DFT-r2SCAN run on La6Al14Sn20Sb19 (space group P-3m1) finished: mean atomic volume = 32.3 Å^3/atom